Simulation summary

reaction Co(acac)* → Co* + acac* on CoSi2(110), acac: acetylacetonate | non-spin-polarized r2SCAN+rVV10//rev-vdW-DF2 in VASP (remark: the same calculation in rev-vdW-DF2 missed its lab check; these minima needn't be the lowest) | forward barrier from the local minimum just before the transition state: 0.312 eV | reverse barrier from the local minimum just after the transition state: 0.051 eV
reaction CH3CH(CH3)CH3* → CH3CH(CH2)CH3* + H* on θ-CuAl2(101) | non-spin-polarized r2SCAN+rVV10//rev-vdW-DF2 in VASP (remark: the same calculation in rev-vdW-DF2 missed its lab check; these minima needn't be the lowest) | forward barrier from the local minimum just before the transition state: 1.383 eV | reverse barrier from the local minimum just after the transition state: 1.119 eV
the reaction CH3NH* → CH2NH* + H* on NiSi(010) | non-spin-polarized r2SCAN+rVV10//rev-vdW-DF2 in VASP (remark: the same calculation in rev-vdW-DF2 missed its lab check; these minima needn't be the lowest) | forward barrier from the local minimum just before the transition state: 0.516 eV | reverse barrier from the local minimum just after the transition state: 0.018 eV
reaction Zr(C2H5)F3* → ZrF3* + C2H5* on D023-ZrAl3(110) | non-spin-polarized r2SCAN+rVV10//rev-vdW-DF2 (remark: the same calculation in rev-vdW-DF2 missed its lab check; these minima needn't be the lowest) | forward barrier from the local minimum just before the transition state: 1.012 eV | reverse barrier from the local minimum just after the transition state: 0.361 eV